r²SCAN on r²SCAN+rVV10 geometries run on clean (0001) face of Al2O3 in the alpha phase, intact adsorbed Cl2, at a coverage of 0.73/nm² (remark: at best metastable, as a reacted form is lower) finished: adsorbate-induced VL shift vs. the surface before adsorption = 0.02 eV